DFT results

HfS3 [P21/m], Zn substituting for Hf, 1 in 12 by rev-vdW-DF2 -> ΔE_sub 5.52 eV
α-CaB2H8 [Fddd], neutral H vacancy (site 1 of 2), 44-atom cell by evGW@r2SCAN (remark: doubtful) -> computed largest E_g near the Fermi energy 5.149 eV
NbNi2Si2 [I4/mmm], neutral Nb-on-Ni antisite defect (Nb(Ni)), pure-element reservoirs, 25-atom supercell by GGA-PBEsol -> E_f 2.61 eV
Ba5BiSbO2 [Cm] by r²SCAN (remark: doubtful) -> hole effective mass (harmonic mean over directions) 1.400 m0
SrIrZnSn [R3m] by r2SCAN+SOC -> V/N 24.1 Å3/atom
Rh5CuAl4 [P4/mmm], (110) slab, film thickness 8.4 Å by HSE (remark: doubtful: it includes the strain energy of another functional's geometry) -> γ_surf 2.18 J m-2
Ag2CdGeS4 [I-4] by revPBE0 -> computed E_gap 2.77 eV; vs observed: Ag2CdGeS4 (orthorhombic): band gap = 2.32 eV
WRu3Ge4 [R3], neutral Ge-on-W antisite defect (Ge(W)), pure-element reservoirs, 32-atom supercell by SevenNet-0 (machine-learned potential) -> E_f 0.66 eV
La5CS4 [I4/m], (110) slab, film thickness 12.9 Å by r²SCAN -> density of electronic states g(E) within roughly 0.2 eV on either side of the Fermi level 0.432 states/eV per atom
HfZrCN [P4mm], neutral N vacancy (V(N)) (next to 2 Hf and 4 Zr), pure-element reservoirs, 48-atom supercell by r²SCAN -> E_f 3.72 eV
YSiTe3 [P-31m], freestanding sheet, 3 layers thick by HSE06+D3 -> mean nearest-neighbor separation 2.587 Å, thickness t measured between outermost atomic centres 18.71 Å, mean layer spacing 7.423 Å
Ba4Sc2TaSnO12 [I4/mmm] by HSE -> computed E_gap 0.00 eV
K3NbSe2Te2 [Fmm2], (110) slab, film thickness 12.1 Å by r2SCAN+D3(BJ) -> IP 5.39 eV
Ba2MgS2I2 [I4/mmm] by PET-MAD-S 1.6 (machine-learned potential) -> Voigt–Reuss–Hill shear modulus 18.88 GPa, E_VRH 47.55 GPa, second-order elastic constant C11 69.30 GPa, second-order elastic constant C12 28.52 GPa, second-order elastic constant C13 15.26 GPa, second-order elastic constant C33 48.15 GPa
Pd3Te [I-4] by MACE-MPA-0 (machine-learned potential) -> ΔE_f -0.24 eV/atom
Zn3Al [P4/mmm] by LDA (remark: doubtful) -> mean carrier speed at the Fermi energy 11.85 10⁵ m/s